PET-MAD-S 1.6 (machine-learned potential) run on rhombohedral metallic silver(10-11) surface (R-3m), film thickness 4.9 Å (remark: doubtful) finished: surface energy = 0.9 J/m2; vs experimental value: Ag (Fm-3m): mean surface energy = 1.1 J/m²
PET-OMAD-S (machine-learned potential) run on triclinic C1 Si4 Sn1 (P1) finished: energy of formation = 0.2 eV/atom
PBE run on trigonal Al2 Si2 Sr1(10-11) surface (P-3m1), film thickness 13.1 Å finished: calculated band gap = 0.0 eV
WC run on Heusler Co2FeSi finished: net moment = 1.3 μB/atom; vs experimental value: saturation moment per atom = 1.5 μB (L2_1 Heusler)
LDA run on AlIn3N4 (P-43m), Fe substituting for Al, 1 in 4 finished: net spin moment of the cell = 4.975 μB, largest spin moment on one atom = 3.824 μB
PBE+D3(BJ) run on Ga4Te2SeS (Pm), sheet, 2 layers (remark: doubtful) finished: ionization energy = 5.3 eV
PET-OMat-S (machine-learned potential) run on orthorhombic ordered NbAs0.5P0.5(010) surface (Imm2), film thickness 6.8 Å finished: surface energy = 2.3 J/m2
WC run on rhombohedral Ga2 In1 O6 Sc1 (R3) finished: energy of mixing from ScIn3O6 and ScGa3O6 in the R3 structure = 7.522 meV/atom
PBEsol run on rhombohedral Cu1 Zn1(11-20) surface (R-3m), film thickness 6.6 Å finished: work function = 4.3 eV
r2SCAN+rVV10 run on C, B substituting for C in a sheet, 5.56% B finished: work function = 5.4 eV
PW91 run on MgBC (P-6m2), (11-20) surface, 8.5 Å film finished: work function = 3.4 eV
vdW-DF-C09 run on Li3Al2GaO6 (C2/m), (010) surface, 8.5 Å film (remark: doubtful: it includes the strain energy of another functional's geometry) finished: surface energy = 2.5 J/m2
r2SCAN+D3(BJ) run on Hf3ZrSe8 (C2/m) finished: calculated band gap = 0.7 eV
PBEsol run on columbium(111) surface, film thickness 4.7 Å (remark: doubtful: it includes the strain energy of another functional's geometry) finished: surface energy = 2.7 J/m2; vs experimental value: Nb (Im-3m): mean surface energy = 2.21 J/m² (at melting point, in vacuum, zero creep)
PBE run on ZnGeO3 (C2/m) finished: calculated band gap = 1.3 eV
PBE run on Fe2Co3Ga (P4/mmm) finished: lattice constant a = 2.868 Å, lattice constant c = 8.527 Å, density = 8.483 g/cm³, mean distance to the nearest neighbour = 2.459 Å, mean distance from Ga to its 8 nearest neighbours = 2.516 Å